HSE12 predicts that ZrBi (#198) has a Poisson's ratio (Voigt–Reuss–Hill average) of 0.259, an isotropic aggregate V$_{P}$ of 4.215 km/s, an isotropic aggregate V$_{S}$ of 2.405 km/s and a Θ$_{D}$ (elastic) of 275.8 K.
vdW-DF-cx predicts that BaMn$_{2}$NP (#63) (external pressure of 10 GPa) (remark: not the ground state) has a net magnetic moment μ of 0.3 μ_B/atom.
HSEsol gives SnPtO$_{4}$ (#65) ((100)-plane biaxial strain: -0.75%) a computed band gap of 1.6 eV.
rVV10 predicts that C$_{12}$H$_{6}$Se$_{6}$ (#15) has an electron band mass of 2.24 m_0.
DFT-HSE06 gives SrPd$_{3}$B (#74) a heat of formation of -0.6 eV atom⁻¹.
DFT (LDA) predicts that Y$_{3}$As$_{2}$ (#166) has a lowest zone-centre optic mode frequency (negative when imaginary) of 82.04 cm-1.
r²SCAN+D3(BJ) predicts that CIN (#59) (external pressure of 1.5 GPa) (remark: doubtful) has a directional harmonic mean hole mass ⟨1/m$_{h}$*⟩⁻¹ of 1.072 m_0.
HSE06+D3(BJ) predicts that SrBi$_{4}$O$_{6}$Br$_{2}$ (#139) (remark: doubtful) has a computed band gap of 0.6 eV.